Computed values

Al2BN3 (No. 156), 6 GPa; r2SCAN meta-GGA (remark: doubtful); CBM effective mass: 0.65 m₀
ordered Sn0.5Si0.5O2 (No. 9); DFT (PBEsol); CBM effective mass: 0.72 m₀
ordered WS1.75Te0.25 (No. 156), +3% axial strain in the [11-20] direction; GFN1-xTB (tight binding); CBM effective mass: 0.62 m₀
ordered WSe1.25Te0.75 (No. 6); r²SCAN+D3(BJ)-ATM (remark: doubtful); CBM effective mass: 0.54 m₀
ordered InSe0.75S0.25 (No. 187); PBE+D3(BJ); CBM effective mass: 0.08 m₀
AlTaO4 (C2/m), -1% uniaxial strain along [010]; DFT (PBE) (remark: doubtful); CBM effective mass: 1.31 m₀
phenacite-type trigermanium tetranitride, -1.5% axial strain in the [0001] direction; DFT (PBEsol); CBM effective mass: 0.24 m₀
InSbSe2Te (No. 160); PBE+D3(BJ) (remark: doubtful: the gap is so narrow that the bands may be inverted); CBM effective mass: 0.20 m₀
cubic AlLaO3 (Pm-3m), +1% uniaxial strain along [110]; DFT (PBEsol); CBM effective mass: 0.52 m₀
SnZnSi2O6 (No. 15), +1.5% isotropic strain within the (100) plane; rSCAN; CBM effective mass: 1.15 m₀
Sr3Hf2TiO9 (P4/mmm); r2SCAN meta-GGA; CBM effective mass: 0.74 m₀
delafossite CuRhO2 (No. 166), -0.8% axial strain in the [1-100] direction; GLLB-SC (remark: doubtful); CBM effective mass: 0.57 m₀
MnSbS3 (No. 148), biaxially strained by -2.4% in the (0001) plane, cell otherwise fixed; r²SCAN+rVV10; CBM effective mass: 0.98 m₀
GaP (gallium monophosphide), -2% isotropic strain within the (110) plane; GLLB-SC; CBM effective mass: 0.38 m₀ [expt.: unstrained GaP (zincblende, F-43m): electron mass = 0.35 m_e]
GaAlO3 (No. 8), -0.8% isotropic strain within the (001) plane; vdW-DF-C09; CBM effective mass: 0.30 m₀
ordered Hf0.25Zr0.25Ti0.5O2 (No. 21); DFT (PBE) (remark: doubtful); CBM effective mass: 0.75 m₀
AsAlO3 (No. 160); r2SCAN meta-GGA; CBM effective mass: 0.72 m₀
ScIn3O6 (Cm), on the lattice of ScGa3O6; TPSS; CBM effective mass: 0.24 m₀
ordered KCl0.75Br0.25 (No. 166), +2% isotropic strain within the (0001) plane; r2SCAN meta-GGA; CBM effective mass: 0.44 m₀
LaPb2TaO6 (No. 12); DFT (PBEsol); CBM effective mass: 0.36 m₀
YGaAlN3 (No. 44); DFT (PBE); CBM effective mass: 0.18 m₀
ZrSi4C5 (I-4); GFN1-xTB (tight binding) (remark: doubtful); CBM effective mass: 3.67 m₀
ordered Ga0.75Al0.25P0.25As0.75 (No. 38), uniaxial strain ∥ [010]: +1.6%, transverse dimensions constant; GLLB-SC; CBM effective mass: 0.07 m₀
CdZrN2 (R-3m); DFT (PBE) (remark: doubtful); CBM effective mass: 0.23 m₀
W2Se3Te, sheet; DFT-LDA; CBM effective mass: 0.35 m₀
Sc2O3 (scandium sesquioxide) (No. 160), -2.4% axial strain in the [11-20] direction; DFT (PBEsol) (remark: doubtful); CBM effective mass: 0.86 m₀
Ga4B3P7 (No. 8), uniaxial strain ∥ [001]: +3%, transverse dimensions constant; DFT (PBEsol); CBM effective mass: 0.32 m₀
ordered Sn0.25Si0.75S2 (No. 5), +3.6% shear deformation between [010] and [001]; r2SCAN meta-GGA; CBM effective mass: 0.65 m₀
ordered In0.5Ga0.5S, two-dimensional crystal; DFT (PBEsol); CBM effective mass: 0.21 m₀
ordered Hf0.5Ti0.5O2 (No. 119), +0.75% shear deformation between [110] and [001]; DFT (PBE) (remark: doubtful: the cells may differ in a second way, such as a distortion that only some of them made, so their differences needn't come from the stated change); CBM effective mass: 1.00 m₀
ordered Ge0.25Si0.75O2 (No. 10); DFT-LDA; CBM effective mass: 0.52 m₀
ordered SnS1.75Se0.25 (No. 8), -3% isotropic strain within the (100) plane; PBE+D3(BJ); CBM effective mass: 0.37 m₀